Simulation summary

Crystal  Case  Functional  Remark  Shortest Al–Al bond length [angstrom]  Longest Al–Al bond length [angstrom]  Aluminum–chlorine bond distance to the adsorbate [angstrom]
pristine aluminum (111) substrate  surface Al atom (bonded to 7 Al, and to Cl of the adsorbate; 0.3 Å above the adsorbate-free surface's top heavy atom; one of 2 alike) beside intact adsorbed Si2Cl6, at a coverage of 0.91/nm²  r²SCAN+rVV10  partly dissociated, with a bond stretched by over 18%; at best metastable, as a reacted form is lower  2.81  3.01  2.32